First-principles data

formula  symmetry  system  method  result
CaBiTe4  P-3m1  temperature: 300  Boltzmann equation in PET-MAD, on a structure that the potential relaxed and DFT didn't  mean LTC at 300 K (phonon Boltzmann equation, machine-learned force field) 1.34 W/m·K; lattice contribution to the thermal conductivity at 300 K, maximum over all directions (Boltzmann transport, machine-learnt potential) 1.84 W/m·K; phonon thermal conductivity κ_ph in the direction where it is lowest, from the Boltzmann equation with an ML potential at 300 K 0.35 W/m·K; anisotropy factor κ_lat(max)/κ_lat(min) at T = 300 K from the BTE with MLIP force constants 5.27; isotopically pure mean κ_L at 300 K (MLIP, BTE) 1.36 W/m·K; mean frequency-normalised phonon linewidth at 300 K from MLIP-based Boltzmann transport 3.44 %
Ge4Se3S  P-1  -  an independent-particle absorption spectrum (r²SCAN+D4, shifted to HSE06's gap)  theoretical optical absorption edge minus bandgap 0.52 eV; birefringence at 589 nm 0.296; n at 589 nm 4.30